When a single Mo adatom at a densely packed step edge of Al(100) is calculated with r2SCAN+rVV10 (remark: this method missed its lab check on barriers; a lower site may have been missed; the adatom is metastable, as it's lower once it enters or rearranges the surface; it may sink or react before it hops; a lower route may have been missed; functionals disagree on its spin), the step-edge diffusion barrier (hopping along the step's foot) is 0.440 eV.